DFT results

the RPA on a reaction (on r2SCAN's orbitals) run on Cd4TeSe3 in Pmm2, reaction: release_Se finished: energy to give off solid Se by the RPA = 1.45 eV per Se atom
the RPA on a reaction (on r2SCAN's orbitals) run on defect chalcopyrite HgAl₂Se₄ finished: energy to give off solid Se by the RPA = 0.70 eV per Se atom
the RPA on a reaction (on r2SCAN's orbitals) run on LaAsSe in C2/m, reaction: release_Se finished: energy to give off solid Se by the RPA = 1.78 eV per Se atom
the RPA on a reaction (on r2SCAN's orbitals, with some energies from r2SCAN+rVV10) run on NaIn₃Al₄Se₈ in P1, #1, reaction: release_Se (remark: with the correction of another form of a product) finished: energy to give off solid Se by the RPA = 1.65 eV per Se atom